DFT results

[DFT-PBEsol] polar Pca2₁ Hf0.5Zr0.5O2 containing Sc on 6.25% of cation sites together with compensating O-site vacancies on 1.56% of O sites, (111) thin film under -3% epitaxial strain, equal biaxial, one Hf15Zr15Sc2O63 SQS supercell, single-domain, Cartesian 1 along the longest lattice vector of the polar cell, 3 along +P with fluorite as the zero of polarization (remark: not checked against measurements): d33,f (clamped film, out-of-plane) = -3.60 pm/V
[r2SCAN+rVV10] a 7-layer stack of MoSe2 in AbA BcB CaC AbA BcB CaC AbA stacking, sites lettered from the bottom, anions in capitals (remark: not checked against measurements): V_5 − V_4 (mean electrostatic potential at each layer's atoms, layers numbered from the bottom) = -50.4 mV, interlayer charge transfer (electrons moving from layer 4 up to layer 5) = 1.53 ×10¹² cm⁻², V_6 − V_5 (mean electrostatic potential at each layer's atoms, layers numbered from the bottom) = -50.3 mV, interlayer charge transfer (electrons moving from layer 5 up to layer 6) = 1.52 ×10¹² cm⁻², V_7 − V_6 (mean electrostatic potential at each layer's atoms, layers numbered from the bottom) = -55.7 mV, interlayer charge transfer (electrons moving from layer 6 up to layer 7) = 1.57 ×10¹² cm⁻²
[r2SCAN+rVV10] H-covered Ge(001)-2×1, strained by −1.5% in its plane, reaction H* + H* → H2(g) (recombinative desorption; both atoms leave one Ge atom) with both atoms from the first of two neighbouring top atoms that aren't dimerised (GeH-H and GeH-H), 2.48 nm² slab cell (remark: this method missed its lab check on barriers): activation energy barrier (Ea) = 1.66 eV, reverse barrier from the adsorbed products = 0.62 eV
[RPBE on r2SCAN geometries] ditantalum carbide in P-3m1, No. 164, silver-on-tantalum substitution (remark: not checked against measurements): E_sol(Ag), μ_Ag = E_bulk(Ag), μ_Ta = E_bulk(Ta) = 3.88 eV
[r2SCAN on r2SCAN+rVV10 geometries] amorphous Y2O3 network, reaction Y-O + H2O → Y-OH + H-O of one molecule with one Y-O bond, at one 2.18 Å bond picked as typical, with the attacked Y bonded to 6 O, and the leaving O to 5 Y at angles of 85°, 103°, 118° and 150° to the bond (remark: the same calculation in r2SCAN+rVV10 missed its lab check on reaction energies; a learned potential made the glass; other bonds change too; the search is unsure in glasses with a metal; the molecule falls apart with no barrier; the attacked bond doesn't fully break): ΔE_rxn (vs. free molecule + empty glass, negative = favourable) = -1.19 eV
[HSE06 on r2SCAN geometries] amorphous multicomponent oxide with In, Ga and Zn cations in a mole ratio of 2:3:1, O atom (bonded to 3 In and 1 Ga; 2.52 Å from the defect) at an O vacancy holding one H (charge -1; as H on metal; the missing O was bonded to 1 In and 2 Ga; nearest metals Ga at 2.0 Å, In at 2.1 Å, Ga at 2.2 Å, Ga at 2.6 Å and Ga at 3.4 Å) (remark: such values missed their lab check; a learned potential made the glass; it may ionize in a larger cell; metals trap two of the electrons, and in HSE06 such forms are almost never as stable as charge +1; the sign means little, as η is near 1): C_Q (e²qQ/h) of ¹⁷O = 3.60 MHz
[DFT-HSE06] monoclinic hafnium(IV) oxide, vacant oxygen site, charge +1, spin 1/2, on the O site with 3 Hf at a mean 2.08 Å, about C1 symmetry, nucleus: Hf with 7 O at 2.04 to 2.24 Å, 6.25 Å from the atom with the most spin (remark: hardly checked against measurements for such a metal; the orbital term is left out, and may be large; the isotropic part lacks core polarization): ¹⁷⁷Hf HFC principal value Aii (lowest in magnitude) = 10.3 MHz, ¹⁷⁷Hf principal hyperfine coupling constant (middle by magnitude) = 10.6 MHz, principal component of A(¹⁷⁷Hf) with the largest absolute value = 11.9 MHz
[DFT-HSE06] interstitial-type Hf defect near the interface of a monoclinic HfO2(001) layer on non-crystalline SiO2, on the a-SiO2 side, 1.1 Å from interface 2, bonds to O: 5 at charge +4, 6 at charge -2 (remark: one site in one model; the defect moves or rebonds away from this site; this method missed its lab check): isotropic 29Si hyperfine splitting constant of the atom bearing the most spin density, in the +1 charge state = -1341.1 MHz
[DFT-r2SCAN] H interstitial (H_i) near the interface, o-Hf0.5Zr0.5O2(100) on a-SiO2, site in a-SiO2 at 2.8 Å from interface no. 2, bound to 1 O in the +1 state and to 1 Si plus 1 Zr in the -1 state (remark: one site in one model; a metastable level in HSE06; its depth differs with its charge; the same calculation in HSE06 missed its lab check): (+1/0) charge transition level above the VBM of orthorhombic Hf0.5Zr0.5O2 = 4.22 eV, (0/-1) charge transition level above the VBM of orthorhombic Hf0.5Zr0.5O2 = 1.55 eV
[PBEsol (partly with r2SCAN force constants) + T-matrix and Boltzmann transport] zinc-blende GaAs in F-43m, Cd on Ga's site, charge -1, no free-carrier scattering, 1e20 defects/cm³ (remark: the same calculation in r2SCAN missed its lab check on dopants that give free carriers; the defect's scattering is probably a little low): average phonon-defect scattering rate at 0.5 THz due to force-constant changes only = 0.015 ns⁻¹, average phonon-defect scattering rate at 1 THz due to force-constant changes only = 0.36 ns⁻¹, average phonon-defect scattering rate at 1.5 THz due to force-constant changes only = 14 ns⁻¹, average phonon-defect scattering rate at 2 THz due to force-constant changes only = 50 ns⁻¹, average phonon-defect scattering rate at 3 THz due to force-constant changes only = 35 ns⁻¹, average phonon-defect scattering rate at 4 THz due to force-constant changes only = 1.0 ns⁻¹
[DFT-HSE06] an N vacancy near the interface of amorphous Al2O3 on amorphous Si3N4, 0.2 Å into the amorphous Si3N4 from interface 2, at a site bonded to 2 Al + 2 Si (remark: one site in one model; a metastable level; the defect moves or rebonds away from this site; includes a wider rearrangement of the stack; this method missed its lab check; includes rebonding): mass-weighted atomic displacement on charge capture or emission, ΔQ (+2/+1) = 15.9 amu^½ Å
[DFT-r2SCAN] amorphous oxide of In and Zn in the atomic ratio 1:2, Zn atom (neighbours O at 1.95, 1.96, 1.98 and 2.04 Å; nearest metal Zn at 2.74 Å; 3.92 Å from the defect) at an O vacancy holding one H (charge 0; as H on metal; the missing O was bonded to 4 Zn; nearest metals Zn at 1.7 Å, Zn at 1.8 Å, Zn at 2.3 Å, Zn at 3.2 Å and Zn at 3.4 Å) (remark: a learned potential made the glass; this form is never the stable one in HSE06): atomic s spin population ρs in the PAW sphere = -0.001 electrons, on-site p spin magnetisation within the PAW radius = 0.002 electrons, d-orbital spin population in the atom's PAW sphere = 0.012 electrons
[rev-vdW-DF2//r2SCAN+rVV10] bare Mo(110) surface, dicarbonyl(methylcyclopentadienyl)(nitrosyl)molybdenum adsorbed on a full inhibitor layer of butanethiol (bound by BuSH → C4H9S* + ½ H2; 5.9 per nm²), less one molecule per cell,, lateral cell area: 1.54 nm² (remark: not checked against measurements; it binds more strongly between the inhibitors): E_ads of the molecule (negative = bound) = -0.36 eV
[DFT-r2SCAN] a-InGaZnO4 obtained at a quenching rate of 3 K ps⁻¹, H atom (neighbours Zn at 1.63 Å (which has 3 O), In at 1.83 Å (4 O); nearest O at 2.63 and 2.63 Å) at interstitial H (charge -1; as H on metal; nearest metals Zn at 1.6 Å, In at 1.8 Å, In at 3.4 Å, In at 3.4 Å and Zn at 3.4 Å) (remark: such values missed their lab check, which had only other elements; a learned potential made the glass; usually not the lowest form at this charge; includes a lasting rearrangement of the glass): NQCC C_Q for ²H = 0.078 MHz, asymmetry parameter η of the electric field gradient tensor = 0.31
[B3LYP-D4/C-PCM] the aqueous cleavage of the Si-F bond of Si(OSiH3)(OH)2-F (a cluster model of fluorinated SiO2) by water (helped by HF), 3 further explicit waters, etchant at 1 mol/L, associative path (remark: this method missed its lab check): Gibbs energy change at 25 °C on going from the structure at the foot of the ωB97M-V barrier to the one at its top = 74.4 kJ mol⁻¹
[r2SCAN on r2SCAN+rVV10 geometries] a free-standing (101) film of 6 cation layers cut from rutile (P42/mnm) SnO2, with 1 × (O replaced by 2 F) on each face per 27 Å² cell (remark: not checked against measurements): specific surface energy (mean of both faces, relative to the crystal and free HF and H2O at 0 K) = 0.61 J/m², energy relative to the bulk rutile (P42/mnm) phase and free HF and H2O at 0 K = 173.1 meV per cation, substitution energy per O replaced with 2 F, relative to the clean slab, with HF as reactant and H2O as by-product (negative if exothermic) = -1.885 eV, magnitude of the vacuum-level offset between the two faces = 0.00 eV
[PBEsol ΔSCF on r2SCAN geometries] zinc-blende SiGe in F-43m, No. 216, complex of a vacant silicon site and the hydrogen interstitial, an ordered alloy, charge +1, atom: Si with 4 Ge at 2.40 to 2.44 Å, 3.8 Å from the defect (remark: such values missed their lab check; one k-point can split like atoms by about 0.3 eV; the frozen core may make Si's shifts 10 to 20% too large; less sure, as charge may have moved towards the hole): binding-energy shift of the Si 2p photoemission peak from its position in the defect-free material = 0.16 eV
[scalar-relativistic r2SCAN] bromine–krypton neutral-atom pair in isolation, lowest electronic state identified: ΔE from the lowest to the next-lowest electronic configuration found at R = 0.5 Å = 0.93 eV, ΔE from the lowest to the next-lowest electronic configuration found at R = 0.6 Å = 0.45 eV, ΔE from the lowest to the next-lowest electronic configuration found at R = 0.7 Å = 0.93 eV, ΔE from the lowest to the next-lowest electronic configuration found at R = 1 Å = 0.32 eV, ΔE from the lowest to the next-lowest electronic configuration found at R = 1.1 Å = 0.31 eV, ΔE from the lowest to the next-lowest electronic configuration found at R = 1.2 Å = 0.85 eV
[DFT-PBEsol] Mo adatom on Cu(111) (remark: the same calculation in r2SCAN+rVV10 missed its lab check on metal adatoms): adsorption energy relative to the free atom (negative = bound) = -2.866 eV
[CCSD(T)//PBE0-D3(BJ)] the gas-phase reaction SiH3(CH2Ph) → SiH3 + CH2Ph: bond dissociation energy at 298 K (as an enthalpy) = 312.0 kJ mol⁻¹
[RPBE//rev-vdW-DF2] CH3CHCH2 adsorbed on W(110) (remark: the same calculation in rev-vdW-DF2 missed its lab check on binding energies): G_ads (harmonic), 10 Pa, 200 °C = 0.43 eV, G_ads (harmonic), 10 Pa, 300 °C = 0.71 eV, G_ads (harmonic), 10 Pa, 400 °C = 0.98 eV
[ωB97M-V/SMD//B3LYP-D4 with 12 explicit outer waters] ligand substitution reaction [Ga(NH2OH)(H2O)5]³⁺ + NH2OH → [Ga(NH2OH)2(H2O)4]³⁺ + H2O in water, ligand, in any protonation state: hydroxylamine (remark: this method missed its lab check; the method's mean absolute error on like measurements is 1.8 log units): log₁₀ K_bind (25 °C) = 5.1, standard Gibbs free energy of reaction at 25 °C = -29.3 kJ mol⁻¹
[DFT-r2SCAN] amorphous multicomponent oxide with In, Ga and Zn cations in a mole ratio of 1:3:2, O atom (bonded to 1 In, 1 Ga and 1 Zn; 3.45 Å from the defect) at interstitial H (charge -1; as H on metal; nearest metals Ga at 1.5 Å, Zn at 2.5 Å, In at 2.5 Å, Ga at 3.0 Å and Zn at 3.4 Å) (remark: not checked against measurements; a learned potential made the glass; usually not the lowest form at this charge; without the cell's charged background, about 0.2 eV higher per unit of positive charge; with the core hole its sign may differ): ΔEB(O 1s, initial state) with respect to the pristine-film O average = 0.07 eV, O 1s binding energy shift in the initial-state approximation, relative to the same atom without the defect = -0.06 eV
[DFT-r2SCAN] oxygen vacancy in amorphous In–Ga–Zn–O (In:Ga:Zn = 3:1:1), site-averaged, EF at the CBM, relative to ½O2 (remark: a learned potential made the glass; not checked against measurements; some of its traps are shallow in r2SCAN, and may ionise in a larger cell): formation energy at charge 0 = 3.53 eV
[scalar-relativistic r2SCAN] nickel–ruthenium neutral-atom pair in isolation, lab energies for Ni on stationary Ru, classical scattering off the repulsive wall of the lowest electronic state found (remark: not checked against measurements): cross-section for nuclear stopping at an energy of 158 eV = 275 eV Å², cross-section for nuclear stopping at an energy of 474 eV = 532 eV Å², cross-section for nuclear stopping at an energy of 1581 eV = 1010 eV Å², cross-section for nuclear stopping at an energy of 4742 eV = 1660 eV Å²
[scalar-relativistic ωB97M-V] molybdenum–palladium neutral-atom pair in isolation, ΔE = E_pair − ΣE_atom, lowest electronic state identified (remark: not checked against measurements): interatomic potential energy U(r) at r = 0.3 Å = 11327.3 eV, interatomic potential energy U(r) at r = 0.35 Å = 7784.9 eV, interatomic potential energy U(r) at r = 0.4 Å = 5388.6 eV, interatomic potential energy U(r) at r = 0.45 Å = 3807.9 eV, interatomic potential energy U(r) at r = 0.5 Å = 2783.5 eV, interatomic potential energy U(r) at r = 0.6 Å = 1590.3 eV
[rev-vdW-DF2] cyclo[CCH2CH2CHCHCH2CHCH]_ad + O_ad → cyclo[CCCH2CH2CHCHCH2CH]_ad + OH_ad on the (211) surface of Rh: stretched C-H bond length in the TS geometry (bond breaking) = 1.35 Å, d(H–O) at the transition state for the incipient bond = 1.28 Å, abs(ν_imag) at the TS, rigid slab = 1432 1/cm, total net Bader charge of the adsorbed species in the TS geometry = -0.94 e, E_ZPE(TS) − E_ZPE(IS) = -0.16 eV
[r2SCAN-D4//PBE0-D3(BJ)] gas-phase reaction CrCp2 + HF → CrCpF + CpH (remark: not checked against measurements; a ground state's spin is unsure): reaction enthalpy at 298 K = 70.3 kJ mol⁻¹
[rev-vdW-DF2] atomic H adsorbed on Al-terminated θ-CuAl2(001) precovered with 15.7 Al per nm², simulation cell of 1.46 nm² in the surface plane: shortest H-Al distance (adsorbate H, surface Al) = 1.60 Å
[HSE06//r2SCAN+rVV10] β-Si3N4(0001) with 6.0 NH2 and 6.0 NH per nm², after replacing 2.0 NH2 per nm² by Br, 1.50 nm² cell: modification-induced vacuum level shift, measured against the potential deep inside the slab = 0.96 eV
[B2GP-PLYP-D3(BJ)//ωB97X-D3(BJ)] the gas-phase dissociative ionization e⁻ + InHI2 → InHI⁺ + I + 2 e⁻ (remark: not checked against measurements): thermodynamic threshold (T = 0 K) = 9.84 eV
[r2SCAN+rVV10] atomic Cl adsorbed on AlN(0001), with NH2 on three in four of the top Al atoms and NH3 on the rest, coverage 1.00 per nm² (remark: the slab has an unscreened polarization field): surface distortion energy = 0.38 eV, interaction energy between the distorted adsorbate and distorted surface = -1.73 eV, nonlocal vdW term of the adsorption energy = -0.12 eV, change in zero-point energy upon adsorption = 0.02 eV, highest adsorbate harmonic frequency = 170 1/cm